DFT results

Calculations on interstitial Be (Be_i) diffusion in Ta2AlC [P6_3/mmc] with r2SCAN yield a magnetic moment of Be (at the transition state) of 0 μB, a relaxation volume (at the transition state) of 6.6 Å³, a shortest Be-Al distance (at the transition state) of 2.19 Å and a shortest Be-Ta distance (at the transition state) of 2.52 Å.
Calculations on substitutional Be on the Ni site in amorphous Ni60Nb40 (mean over sites) with r2SCAN (remark: a learned potential made the glass) yield a magnetic moment of Be of 0 μB and a distance from Be to its nearest atom of 2.15 Å.